With HSE06, we obtain for a Hf_Ti center in TiSiC₂ (Pmc2₁, #26) (1/8 substitution) (remark: doubtful: it includes the strain energy of another functional's geometry) a substitution energy of 0.07 eV.

With GAM, we obtain for a Sc_Ca center in calcium wolframate (I4₁/a, #88) (1/8 substitution) (remark: doubtful: it includes the strain energy of another functional's geometry) a substitution energy of 2.09 eV.

With BLYP, we obtain for a Ni_Zn center in VZn₃Ga₃ (R3̄m, #166) (1/12 substitution) (remark: doubtful: it includes the strain energy of another functional's geometry) a substitution energy of -0.44 eV.

With r2SCAN, we obtain for a Li_Zn center in Ca₃Cu₂Zn₂Sb₄ (P3̄m1, #164) (1/6 substitution) a substitution energy of -0.90 eV.